HISS gives the (110) surface of Ta4CoAl in P4/mcc (8.8 Å film) a D(E) averaged from about 0.2 eV below to about 0.2 eV above E$_{F}$ of 0.675 states/eV per atom.